DFT results

hybrid DFT (HSE06) gives an O vacancy with 2 N in place of 2 O beside it near the interface of amorphous SiO₂ on amorphous InGaZnO₄ (1.2 Å into the amorphous InGaZnO4 from interface 2) (remark: one site in one model) a net spin moment (charge state -2) of 0.00 μB.